DFT results

A neutral B interstitial in Pt5Sn [C2/m] (36-atom cell, Pt-rich) was studied in r2SCAN, where its ΔE_f equals -0.16 eV.

Within r2SCAN+D3(BJ), a neutral Bi interstitial (Bi_i) in Bi5SbSe2Te7 [#1] (30-atom cell, from the pure elements) is found to have a ΔE_f of 2.18 eV.

Within r2SCAN+SOC, a neutral vacancy on the Te sublattice (V_Te) (site 2 of 2) in PtY8Ge3Te4 [#166] (32-atom cell, from the pure elements) (remark: doubtful: it includes the strain energy of another functional's geometry) is found to have a ΔE_f of 4.14 eV.

Within LDA, neutral Y on the Sn site (Y_Sn) in SnAl4Y [#216] (48-atom cell, from the pure elements) (remark: doubtful: it includes the strain energy of another functional's geometry) is found to have a ΔE_f of -2.17 eV.

Within MACE-MPA-0 (machine-learned potential), a neutral vacancy on the C sublattice (V_C) (site 5 of 7) in Nb3TaHf3C7 [#8] (42-atom cell, from the pure elements) is found to have a ΔE_f of 0.80 eV.

Neutral Pd on the Sn site (Pd_Sn) (6-fold site) in Sn3In3Au3Pd [#156] (30-atom cell, from the pure elements) was studied in HSE06 (remark: doubtful: it includes the strain energy of another functional's geometry), where its ΔE_f equals 0.16 eV.

Within r2SCAN, a neutral V-on-Au antisite in V5Au [Cmmm] (24-atom cell, Au-rich) is found to have a ΔE_f of 0.03 eV.

Within rev-vdW-DF2, a neutral Ge vacancy (site 10 of 10) in Ge10Si5C [P1] (32-atom cell, from the pure elements) (remark: doubtful: it includes the strain energy of another functional's geometry) is found to have a ΔE_f of 1.97 eV.

Within PBEsol, a neutral Ga vacancy (site 2 of 2) in In2Ga3P5 [I-4m2] (30-atom cell, from the pure elements) (remark: doubtful) is found to have a ΔE_f of 4.48 eV.

Within vdW-DF-C09, a neutral Ir interstitial (Ir_i) in Al4Pt3IrSr2 [#115] (30-atom cell, from the pure elements) (remark: doubtful: it includes the strain energy of another functional's geometry) is found to have a ΔE_f of 1.99 eV.

A neutral Ge-on-Si antisite in Sr2AgGeSi2 [Fmmm] (24-atom cell, from the pure elements) was studied in PBEsol, where its ΔE_f equals -0.09 eV.

Neutral Pt on the Ag site (Pt_Ag) in AgPtRu2 [#8] (36-atom cell, from the pure elements) was studied in PET-OMAD-S (machine-learned potential), where its ΔE_f equals -0.27 eV.